Calculated properties

With GGA-PBE, we obtain for Ti₂Hf₃N₅ (R-3m) ((0001) biaxial strain, ε = -0.75%) a DOS within ~0.2 eV of E_F of 0.324 states/eV per atom.

Calculations on cubic spinel In₂CdO₄ with PBE+D3 (remark: doubtful) yield a calculated bandgap of 1.00 eV.

Calculations on BiSn₂GaY₂ (Amm2) with GGA-PBE yield a DOS within ~0.2 eV of E_F of 0.401 states/eV per atom.

With GGA-PBE, we obtain for rhombohedral TaBiBa₂O₆ a ΔH_f of -2.64 eV per atom.